crystal  symmetry  case  functional  density of states within about 0.2 eV of the Fermi level [states/eV per atom]
TaMo2CN2  Cm  -  PBEsol  0.293
CuGeO2  P4/nmm  at 2.5 GPa  LDA  0.371